theta-aluminium oxide, (001) slab, t_film = 16.5 Å by PBE → average nearest-neighbor distance 1.785 angstrom, slab thickness between the outermost nuclei 15.42 angstrom, minimum atomic pair distance r_min 1.716 angstrom
ordered Sn0.5Ge0.25Si0.25 (R3m), neutral Sn(Ge), 28-atom simulation cell by HSE06 → calculated width of the largest electronic gap close to E_F 0.817 eV, calculated energy gap between occupied and unoccupied states 0.817 eV
orthorhombic platinum monosilicide, (100) slab, t_film = 5.6 Å by PBEsol → mean density of states in a window of roughly ±0.2 eV centred on E_F 0.553 states/eV per atom
Al3InAsSb3 (R3m) by PET-OMAD-S+D3(BJ) (machine-learned potential) → V/N 28 A^3/atom